Calculated properties

According to PBEsol ΔSCF on HSE06 geometries, a Si atom (bonded to 4 C at 1.87 to 1.93 Å; 3.0 Å from the defect's centre; 3.8 Å into the 4H-SiC from the interface) at a Si vacancy (charge +1; spin moment 1 μB; 2.2 Å into the 4H-SiC from the interface) in a stack of SiO₂ film on (112̄0)-oriented 4H-SiC (remark: atoms' shifts narrowly missed their lab check; one small model of the interface; the mean of any spin-split line; includes a wider rearrangement of the stack; atoms move off their sites; the frozen core made Si's shifts 12% too large in test molecules) has a ΔE_B(Si 2p) relative to the mean E_B inside the 4H-SiC without the defect of 0.43 eV.